According to r²SCAN, Zr4Zn2O (C2/m, #12) has a theoretical density of 6.92 g/cm3, an E_compound − E_competing phases of 26 meV per atom, an E_coh of 5.09 eV atom⁻¹ and a density of states at the Fermi energy of 0.87 per eV per atom.

At the r²SCAN level, Pt4Si (P4/nmm, #129) shows a theoretical density of 17.44 g/cm3, an E_compound − E_competing phases of 4 meV per atom, an E_coh of 5.94 eV atom⁻¹ and a density of states at the Fermi energy of 0.45 per eV per atom.

At the r²SCAN+rVV10 level, W7MoSe16 (P-6m2) shows a theoretical density of 8.84 g/cm3, an E_compound − E_competing phases of 0 meV per atom and an E_coh of 5.11 eV atom⁻¹.

According to GGA-PBEsol, TlTa6W2Si8N20 (P-6m2, #187) has a theoretical density of 8.06 g/cm3, an E_compound − E_competing phases of 29 meV per atom and a density of states at the Fermi energy of 0.06 per eV per atom.

According to r²SCAN+rVV10, double perovskite La2MgSnO6 has a theoretical density of 6.68 g/cm3, an E_compound − E_competing phases of -21 meV per atom and an E_coh of 6.21 eV atom⁻¹.

At the r²SCAN level, Mg9PtAu8Sn9 (I-4m2, #119) shows a theoretical density of 8.51 g/cm3, an E_compound − E_competing phases of -1 meV per atom, an E_coh of 3.38 eV atom⁻¹ and a density of states at the Fermi energy of 0.36 per eV per atom.

According to r²SCAN, FeTiN2 (R3m) has a theoretical density of 5.75 g/cm3, an E_compound − E_competing phases of 67 meV per atom, an E_coh of 5.73 eV atom⁻¹ and a density of states at the Fermi energy of 0.31 per eV per atom.

According to r²SCAN+rVV10, In4Se5 (Pbcm, #57) has a theoretical density of 5.40 g/cm3, an E_compound − E_competing phases of 52 meV per atom and an E_coh of 3.29 eV atom⁻¹.

At the GGA-PBEsol level, ZrTa4As (P4/nmm, #129) shows a theoretical density of 13.41 g/cm3, an E_compound − E_competing phases of 193 meV per atom and a density of states at the Fermi energy of 1.00 per eV per atom.

According to r²SCAN, VMnCo2 (Fm-3m, #225) has a theoretical density of 7.83 g/cm3, an E_compound − E_competing phases of -34 meV per atom, an E_coh of 4.55 eV atom⁻¹ and a density of states at the Fermi energy of 0.66 per eV per atom.

According to r²SCAN, Ni3Cd2Sn (P6/mmm, #191) has a theoretical density of 8.55 g/cm3, an E_compound − E_competing phases of 12 meV per atom, an E_coh of 3.32 eV atom⁻¹ and a density of states at the Fermi energy of 0.37 per eV per atom.

At the revTPSS level, TaW2Os (P4/nmm, #129) shows a theoretical density of 19.45 g/cm3 and a density of states at the Fermi energy of 0.49 per eV per atom.

At the r²SCAN+rVV10 level, Mo2TcSi (P42/mmc, #131) shows a theoretical density of 9.28 g/cm3, an E_compound − E_competing phases of 44 meV per atom, an E_coh of 6.14 eV atom⁻¹ and a density of states at the Fermi energy of 0.55 per eV per atom.

According to r²SCAN+rVV10, CsKIn2F6 (P21/m) has a theoretical density of 4.42 g/cm3, an E_compound − E_competing phases of 48 meV per atom and an E_coh of 4.00 eV atom⁻¹.

At the r²SCAN+rVV10 level, GdBi16ScAs6Te18 (P1, #1) shows a theoretical density of 7.58 g/cm3, an E_compound − E_competing phases of 97 meV per atom and an E_coh of 2.95 eV atom⁻¹.

According to r²SCAN+U, Sc7V9O24 (P1, #1) has a theoretical density of 4.35 g/cm3 and an E_compound − E_competing phases of 13 meV per atom.

At the r²SCAN level, MoPt2-type WPt2 shows a theoretical density of 20.95 g/cm3, an E_compound − E_competing phases of -75 meV per atom, an E_coh of 6.79 eV atom⁻¹ and a density of states at the Fermi energy of 0.55 per eV per atom.

According to r²SCAN+rVV10, GeB31P32H (R3m, #160) (spin polarisation off) has a theoretical density of 3.05 g/cm3 and an E_coh of 5.26 eV atom⁻¹.

At the r²SCAN level, Ni3CoTe8 (Pmma, #51) shows a theoretical density of 6.95 g/cm3, an E_compound − E_competing phases of 15 meV per atom, an E_coh of 3.27 eV atom⁻¹ and a density of states at the Fermi energy of 0.41 per eV per atom.

According to r²SCAN, IrTaO4 (I41md, #109) has a theoretical density of 10.66 g/cm3, an E_compound − E_competing phases of 95 meV per atom and an E_coh of 6.47 eV atom⁻¹.

At the r²SCAN level, BaPtSn2 (Cmcm) shows a theoretical density of 8.58 g/cm3, an E_compound − E_competing phases of -1 meV per atom, an E_coh of 4.38 eV atom⁻¹ and a density of states at the Fermi energy of 0.37 per eV per atom.

According to r²SCAN, Ti3Pd5In (P4/nmm, #129) has a theoretical density of 9.15 g/cm3, an E_compound − E_competing phases of 14 meV per atom, an E_coh of 4.71 eV atom⁻¹ and a density of states at the Fermi energy of 0.79 per eV per atom.

In experiments on Cu2ZnSiSe4 (orthorhombic, Pmn21), the density is 5.25 g/cm³ (calculated from lattice parameters). At the r²SCAN level, Cu2ZnSiSe4 (I-4) shows a theoretical density of 5.27 g/cm3, an E_compound − E_competing phases of 0 meV per atom and an E_coh of 3.50 eV atom⁻¹.

At the r²SCAN level, La6Nd4Ir23 (P-3m1, #164) shows a theoretical density of 15.70 g/cm3, an E_compound − E_competing phases of 4 meV per atom and a density of states at the Fermi energy of 0.75 per eV per atom.

At the r²SCAN level, BeSiAs2 (P-4m2, #115) shows a theoretical density of 4.10 g/cm3, an E_compound − E_competing phases of 9 meV per atom and an E_coh of 3.83 eV atom⁻¹.

In the lab, InSbO4 (tetragonal, P42/mnm) shows a density of 6.89 g/cm³ (calculated from lattice parameters). At the r²SCAN level, indium antimonate (I41md, #109) shows a theoretical density of 6.77 g/cm3, an E_compound − E_competing phases of 38 meV per atom and an E_coh of 4.37 eV atom⁻¹.

According to r²SCAN, LiCdInI4 (Pnma, #62) has a theoretical density of 4.98 g/cm3, an E_compound − E_competing phases of 26 meV per atom and an E_coh of 2.28 eV atom⁻¹.

At the r²SCAN level, Na2Mo7N12 (Cm, #8) shows a theoretical density of 6.10 g/cm3, an E_compound − E_competing phases of 114 meV per atom, an E_coh of 5.12 eV atom⁻¹ and a density of states at the Fermi energy of 0.32 per eV per atom.

At the r²SCAN level, LiAl2TaW2N6 (Cmc21, #36) shows a theoretical density of 9.47 g/cm3, an E_compound − E_competing phases of 184 meV per atom and an E_coh of 6.12 eV atom⁻¹.

As measured, C (P63/mmc) has a density of 2.26 g/cm³ (hexagonal, 293 K). At the r²SCAN+D4 level, graphite (C) (P63/mmc) shows a theoretical density of 2.27 g/cm3, an E_compound − E_competing phases of 0 meV per atom and a density of states at the Fermi energy of 0.00 per eV per atom.

At the r²SCAN level, Ba2RuSn3 (P-62m, #189) shows a theoretical density of 6.34 g/cm3, an E_compound − E_competing phases of 221 meV per atom, an E_coh of 3.74 eV atom⁻¹ and a density of states at the Fermi energy of 0.58 per eV per atom.

According to r²SCAN, InAlO3 (Pna21) has a theoretical density of 5.57 g/cm3, an E_compound − E_competing phases of 79 meV per atom and an E_coh of 5.40 eV atom⁻¹.